Computed values

DFT-r2SCAN predicts that the PdHf15O32(11-1) surface in C2 (remark: may be polar) has a surface energy γ of 1.50 J m-2.
DFT-r2SCAN predicts that the Sr2Th3CSb3(10-12) surface in P63/mcm has a surface energy γ of 0.70 J m-2.
DFT-r2SCAN predicts that the PaPtAl(210) surface in F-43m has a surface energy γ of 1.42 J m-2.
DFT-r2SCAN gives the VRe2(103) surface in I4/mmm a surface energy γ of 3.34 J m-2.
DFT-r2SCAN gives the Cd16PdTe16(01-12) surface in R3m (remark: perhaps lowered by a distortion) a surface energy γ of 0.41 J m-2.
DFT-r2SCAN gives the (011) surface of W35C37 in Amm2 a surface energy γ of 3.46 J m-2.
DFT-r2SCAN gives the Ti5O4(130) surface in I4/m a surface energy γ of 1.28 J m-2.
DFT-PBEsol gives the Ti6N5(10-1) surface in C2/m a surface energy γ of 1.77 J m-2.
r2SCAN+rVV10 gives a (101) slab of pirquitasite (Ag2ZnSnS4) in I-4 a surface energy γ of 0.54 J m-2.
r2SCAN+rVV10 gives the (110) surface of Cs6Pb5InBr18 in P-1 a surface energy γ of 0.25 J m-2.
DFT-r2SCAN gives the (001) surface of BeAlF5 in P4/n a surface energy γ of 0.60 J m-2.
r2SCAN+rVV10 gives the Li5IrPt4In6(110) surface in F-43m a surface energy γ of 1.09 J m-2.
r2SCAN+rVV10 predicts that the Hg2SnGeAs4(114) surface in I-4 (remark: perhaps lowered by a distortion) has a surface energy γ of 0.66 J m-2.
r2SCAN+rVV10 predicts that the (001) surface of In2SnS4 in Pnma has a surface energy γ of 0.44 J m-2.
DFT-PBEsol gives the Cu5S3(110) surface in C2/m (remark: perhaps lowered by a distortion) a surface energy γ of 0.35 J m-2.
r2SCAN+rVV10 predicts that the Rb2CdO2(010) surface in Pbcn has a surface energy γ of 0.57 J m-2.
DFT-r2SCAN predicts that the Na7GdBe8GaO4(AsO4)7(110) surface in C2 (remark: may be polar) has a surface energy γ of 0.79 J m-2.
DFT-r2SCAN gives the Fe7Co2(01-12) surface in P-3m1 a surface energy γ of 2.71 J m-2.
r2SCAN+rVV10 predicts that the Ba2CaB2N4(10-11) surface in R-3m has a surface energy γ of 0.91 J m-2.
DFT-r2SCAN gives the Sc2GaTe(21-30) surface in P63/mmc a surface energy γ of 1.06 J m-2.
DFT-r2SCAN gives the (20-1) surface of Th2CoGe2 in C2/m a surface energy γ of 1.05 J m-2.
DFT-r2SCAN gives the Y3PdCu(0001) surface in R3 a surface energy γ of 1.08 J m-2.
DFT-r2SCAN gives the LiFe2Ir4Ga(101) surface in I41/amd a surface energy γ of 2.59 J m-2.
DFT-r2SCAN gives the W6Al4Ge3Si4(001) surface in I4/mmm a surface energy γ of 1.12 J m-2.
DFT-r2SCAN gives the Cd21NiSe22(011) surface in P-1 (NM calculation) a surface energy γ of 0.34 J m-2.
DFT-r2SCAN gives the TiNbO3(01-12) surface in R-3 a surface energy γ of 1.25 J m-2.
DFT-r2SCAN predicts that the NaCa2Mg8Rh4(211) surface in I4/mmm has a surface energy γ of 0.92 J m-2.
DFT-r2SCAN gives the (111) surface of Ta3WNi2 in Fmm2 (no spin) a surface energy γ of 3.06 J m-2.
DFT-r2SCAN predicts that the (110) surface of Cd3Sb2O6 in Pbam has a surface energy γ of 0.42 J m-2.
DFT-PBEsol gives the Ta7WSi16(0001) surface in P3121 a surface energy γ of 2.52 J m-2.
DFT-r2SCAN gives the SrLaMgSbO6(111) surface in P21 a surface energy γ of 1.41 J m-2.
DFT-r2SCAN predicts that the half-Heusler YAuSn(100) surface in F-43m (remark: may be polar) has a surface energy γ of 1.36 J m-2.